First-principles data

Crystal & Symmetry & Case & experiment & Method & Calculated band-gap energy [eV] \\
\hline
α-quartz GeO2 & P3221 & - & band gap = 6.6 eV (hexagonal, quartz type) & HSE06@PBE & 4.86 \\
ZnCdTi₃O₈ & R3m & - & - & PBEsol & 1.94 \\
Si$_2$As$_3$PO$_{14}$ & No. 1 & - & - & PBEsol & 2.69 \\
AlCu2InO4 & P-3m1 & (11-20) surface, 7.8 Å film & - & r2SCAN & 0.53 \\
(11$\bar{2}$0)-oriented delafossite LaCuO$_2$ surface & No. 166 & t$_{film}$ = 9.6 Å & - & PBEsol & 1.89 \\
MgGeTiSnO$_6$ & No. 146 & - & - & HSE06 & 2.30 \\
Ti$_4$TaMo$_2$Al$_9$ & No. 47 & - & - & PBE & 0.00 \\
(010)-oriented D011 NiAl$_3$ surface & - & t$_{film}$ = 11.0 Å & bulk NiAl3 (Pnma): band gap = 0 eV (metallic, no gap) & r2SCAN & 0.00 \\
(010)-oriented MgAgN surface & No. 62 & t$_{film}$ = 7.1 Å & - & vdW-DF-C09 & 0.00 \\
Ga3PAs2 & Imm2 & (010) surface, 6.0 Å film & - & r2SCAN & 0.71 \\
Al2InGa3As6 & P31m & - & - & HSE06+D4 & 1.31 \\
GaAl2P2As & Imm2 & - & - & r2SCAN & 1.78 \\